First-principles data

DFT-PBEsol run on ordered Ge0.25Si0.75C in P3m1, no. 156, -1% biaxial strain in the (0001) plane finished: lowest zone-center optical phonon frequency (negative if imaginary) = 146.0 cm^-1, average high-frequency dielectric constant = 7.326
MACE-MPA-0 (machine-learned potential) run on ZrSiGeO6 in P2, no. 3 finished: lowest zone-center optical phonon frequency (negative if imaginary) = -85.34 cm^-1
DFT-PBEsol run on ordered Cd0.5Zn0.5Te in P3m1, no. 156 finished: lowest zone-center optical phonon frequency (negative if imaginary) = 30.87 cm^-1
DFT-PBEsol run on chalcopyrite ZnSnP2 in I-42d, no. 122 finished: lowest zone-center optical phonon frequency (negative if imaginary) = 80.23 cm^-1
DFT-r2SCAN run on HfTaN2 in P-6m2, no. 187, +1.5% uniaxial strain along [0001] finished: lowest zone-center optical phonon frequency (negative if imaginary) = 106.2 cm^-1
rev-vdW-DF2 run on PtMoS4 in P2/m finished: lowest zone-center optical phonon frequency (negative if imaginary) = -78.98 cm^-1
MACE-MPA-0 (machine-learned potential) run on Hf3Zr4Ge in Pmm2, no. 25 finished: lowest zone-center optical phonon frequency (negative if imaginary) = 29.94 cm^-1
PET-OMat-S (machine-learned potential) run on InGaPAs in Pmm2, no. 25 finished: lowest zone-center optical phonon frequency (negative if imaginary) = 68.68 cm^-1
DFT-r2SCAN run on B2 RbBr, +2.25% uniaxial strain along [110] finished: lowest zone-center optical phonon frequency (negative if imaginary) = 68.85 cm^-1
PET-OMAD-S (machine-learned potential) run on HfZrTi2S8 in C2/m finished: lowest zone-center optical phonon frequency (negative if imaginary) = 68.50 cm^-1
DFT-r2SCAN run on InGa2As3 in P3m1 finished: lowest zone-center optical phonon frequency (negative if imaginary) = 47.81 cm^-1
PET-OMat-S (machine-learned potential) run on Sc5InAlN7 in Cm finished: lowest zone-center optical phonon frequency (negative if imaginary) = 127.0 cm^-1
PET-OMat-S (machine-learned potential) run on TaZr2P3 in I4/mmm, no. 139 finished: lowest zone-center optical phonon frequency (negative if imaginary) = 14.21 cm^-1
DFT-PBEsol run on beta-Sn3N4 in P63/m, +3% biaxial strain in the (0001) plane finished: lowest zone-center optical phonon frequency (negative if imaginary) = 56.45 cm^-1
DFT-PBE run on rhombohedral In2O3, +1.2% biaxial strain in the (0001) plane finished: lowest zone-center optical phonon frequency (negative if imaginary) = 115.8 cm^-1
DFT-PBEsol run on BaCaTi2O6 in P4mm, no. 99 finished: lowest zone-center optical phonon frequency (negative if imaginary) = -92.24 cm^-1, average high-frequency dielectric constant = 6.201, directionally averaged long-wavelength refractive index = 2.490, signed birefringence (nε − nω) = -0.091